Compound  Case  Theory  Remark  Change in the vacuum level from the unmodified surface, with potentials aligned deep in the slab [eV]
β-Si$_{3}$N$_{4}$(10$\bar{1}$0) with 3.0 HF/nm² adsorbed on the bare surface  1.32 nm² supercell  rev-vdW-DF2//r2SCAN+rVV10  a rebuilt layer, which a real surface needn't reach  -0.27
Cl-exchanged hydroxylated wurtzite ZnO(0001) (initially 5.6 bridging OH per nm², 0.9 OH per nm² converted to Cl)  1.08 nm² supercell  r2SCAN+rVV10  a rebuilt layer, which a real surface needn't reach; the polar slab has an unscreened field  0.74